Simulation summary

At the r2SCAN+rVV10 level, Ac2SiF2 in P-3m1, #164 shows a density of 6.96 g/cm³, an energy above competing phases of 103 meV/atom and a cohesive energy of 5.51 eV/atom. According to PBE0, Ba7Ca8Ni(O2)16 in P1, #1 (spin-restricted) has a density of 4.32 g/cm³. At the r²SCAN level, Ta4WReB4 in P4/m, #83 shows a density of 15.70 g/cm³, a cohesive energy of 7.96 eV/atom and a states at Fermi level of 0.329 per eV per atom. At the r2SCAN+rVV10 level, Ca3CdSe4 in Pm-3m, #221 shows a density of 4.55 g/cm³, an energy above competing phases of 36 meV/atom and a cohesive energy of 4.25 eV/atom. At the r²SCAN level, NaGdAg6V8O8F32 in P1 shows a density of 4.51 g/cm³, an energy above competing phases of 24 meV/atom and a cohesive energy of 4.66 eV/atom. According to r²SCAN, Ca2AuGe3 in Fmmm, #69 has a density of 6.06 g/cm³, an energy above competing phases of 4 meV/atom, a cohesive energy of 3.87 eV/atom and a states at Fermi level of 0.13 per eV per atom. At the r²SCAN level, LaTa5O14 in Pmma, #51 shows a density of 8.67 g/cm³, an energy above competing phases of 9 meV/atom and a cohesive energy of 7.41 eV/atom. At the PBEsol level, LaFe2P2 in I4/mmm, #139 shows a density of 6.79 g/cm³ and a states at Fermi level of 0.76 per eV per atom. At the r²SCAN level, Sc2SbSe in P63/mmc, #194 shows a density of 5.27 g/cm³, an energy above competing phases of 17 meV/atom, a cohesive energy of 4.76 eV/atom and a states at Fermi level of 0.64 per eV per atom. At the r2SCAN+rVV10 level, Bi2MgO6 (magnesium bismuthate) in P42/mnm, #136 shows a density of 7.88 g/cm³, an energy above competing phases of 13 meV/atom and a cohesive energy of 4.12 eV/atom. According to r²SCAN, TaW7 in Im-3m, #229 has a density of 18.94 g/cm³, an energy above competing phases of 2 meV/atom, a cohesive energy of 8.02 eV/atom and a states at Fermi level of 0.36 per eV per atom. According to r²SCAN, Mg2ZnS3 in Cmc21, #36 has a density of 2.69 g/cm³, an energy above competing phases of 24 meV/atom and a cohesive energy of 3.71 eV/atom. According to r²SCAN, MnCo3B4 in Pm, #6 has a density of 7.30 g/cm³, an energy above competing phases of 56 meV/atom, a cohesive energy of 5.55 eV/atom and a states at Fermi level of 0.44 per eV per atom. According to r²SCAN, HoMo2SbO9 in C2/c, #15 has a density of 5.16 g/cm³ and an energy above competing phases of -10 meV/atom. At the rev-vdW-DF2 level, chalcostibite copper antimony disulfide shows a density of 4.99 g/cm³ and an energy above competing phases of 78 meV/atom. As measured, it has a density of 4.95 g/cm³ (chalcostibite). At the r²SCAN level, ScAl6BC6 in R-3m shows a density of 3.00 g/cm³, an energy above competing phases of 6 meV/atom and a cohesive energy of 5.88 eV/atom. At the r²SCAN level, TaNbC in P3m1, #156 shows a density of 11.33 g/cm³, an energy above competing phases of 3 meV/atom, a cohesive energy of 7.98 eV/atom and a states at Fermi level of 0.23 per eV per atom. At the r2SCAN+U level, Ba4Mn4MoO3(PO4)(P2O7)3 in P1, #1 shows a density of 4.26 g/cm³ and an energy above competing phases of 35 meV/atom. At the r²SCAN level, SrBeBiH in P-3m1, #164 shows a density of 6.22 g/cm³, an energy above competing phases of 23 meV/atom and a cohesive energy of 3.12 eV/atom. At the LAK level, Sr18Zn35Si3P34 in P3m1 shows a density of 4.33 g/cm³ and an energy above competing phases of 29 meV/atom. According to PBEsol, Ni3Al2Te2 in R-3m, #166 has a density of 6.86 g/cm³, an energy above competing phases of 38 meV/atom and a states at Fermi level of 0.23 per eV per atom. At the r²SCAN level, In6MoO12 in R-3, #148 shows a density of 6.94 g/cm³, an energy above competing phases of 31 meV/atom and a cohesive energy of 4.71 eV/atom. At the r²SCAN level, Ti2MoB4C in R3m shows a density of 5.73 g/cm³, an energy above competing phases of 31 meV/atom, a cohesive energy of 6.76 eV/atom and a states at Fermi level of 0.20 per eV per atom. At the r²SCAN level, YGaSn2 in Cmcm shows a density of 6.54 g/cm³, an energy above competing phases of 114 meV/atom, a cohesive energy of 3.77 eV/atom and a states at Fermi level of 0.44 per eV per atom. At the r²SCAN level, C15 TaCo2 in Fd-3m shows a density of 12.88 g/cm³, an energy above competing phases of 34 meV/atom, a cohesive energy of 5.91 eV/atom and a states at Fermi level of 0.68 per eV per atom. Measurements on TaCo2 (α, MgZn2 type, P63/mmc) find a density of 12.73 g/cm³ (X-ray density, X-ray diffraction). According to r2SCANh, GdAg24InAl6F48 in P-1 has a density of 6.04 g/cm³ and an energy above competing phases of 15 meV/atom. At the r²SCAN level, TiTaC2 in R-3m, #166 shows a density of 9.86 g/cm³, an energy above competing phases of 10 meV/atom, a cohesive energy of 7.86 eV/atom and a states at Fermi level of 0.28 per eV per atom. According to r²SCAN, Zr36Ni11BiN12 in Pm, #6 has a density of 7.14 g/cm³, an energy above competing phases of 117 meV/atom, a cohesive energy of 6.19 eV/atom and a states at Fermi level of 0.56 per eV per atom. According to r²SCAN, TiWC2 in R-3m has a density of 10.48 g/cm³, an energy above competing phases of 72 meV/atom, a cohesive energy of 7.51 eV/atom and a states at Fermi level of 0.16 per eV per atom. At the r²SCAN level, W2N (ditungsten nitride) in P63/mmc, #194 shows a density of 17.38 g/cm³, an energy above competing phases of 73 meV/atom and a states at Fermi level of 0.53 per eV per atom. Experiment gives W2N (cubic, Fm-3m) a density of 17.7 g/cm³. According to r2SCANh, LiIn7V7O28(ClO4) in P1, #1 has a density of 4.44 g/cm³ and an energy above competing phases of 54 meV/atom. At the r2SCAN+rVV10 level, Hf2CI2 in P-3m1 shows a density of 9.30 g/cm³, an energy above competing phases of 59 meV/atom, a cohesive energy of 5.77 eV/atom and a states at Fermi level of 0.13 per eV per atom.